When a Se atom occupying an I lattice site in a sheet of ZrS$_2$I$_2$ (substituted fraction x = 1/12) is calculated with r2SCAN meta-GGA, the electron affinity is 5.6 eV.

We ran r²SCAN+D3(BJ) on a sheet of W$_2$S$_3$Te (remark: doubtful) and found that its electron affinity is 4.3 eV.